Calculated properties

Crystal	Theory	Remark	ε$_s$
Sn$_{0.69}$Zn$_{0.16}$Ga$_{0.15}$O$_{1.765}$ glass	r2SCAN meta-GGA	a learned potential made the glass	14.067